DFT results

1. reduced-density amorphous InGaZnO4 (ρ = 4.75 g cm⁻³), O atom (bonded to 2 Ga and 1 Zn; 2.90 Å from the defect) at an O vacancy (charge 0; the missing O was bonded to 1 In, 2 Ga and 1 Zn; nearest metals Ga at 1.6 Å, In at 2.1 Å, Ga at 2.2 Å, Zn at 2.5 Å and Ga at 2.9 Å): HSE06 on r²SCAN geometries (remark: such values missed their lab check; a learned potential made the glass) ¹⁷O quadrupolar coupling constant C_Q 5.85 MHz